Calculated properties

compound, symmetry, system, functional, result
SnTe2O6, "Pa-3, No. 205", -, B3LYP, calculated energy gap 5.26 eV
GeSb2S2Te2, "R3m, No. 160", at 2 GPa, rev-vdW-DF2, volume change -4.377 %